First-principles data

## rutile (TiO2), Zn substituting for Ti, net charge -1, electron spin 1/2, roughly Cs local symmetry
PBEsol on HSE06 geometries results
remark: this charge is never the stable one
total oxygen spin population: 1.10 electrons
total titanium spin population: -0.10 electrons
total zinc spin population: 0.00 electrons

## monoclinic ZrO2 (space group P21/c), Pt on Zr's site, charge +2, spin 1, about C1 symmetry
HSE06 results
remark: a lower, rearranged state exists
total oxygen spin population: 1.48 electrons
total platinum spin population: 0.54 electrons
total zirconium spin population: -0.02 electrons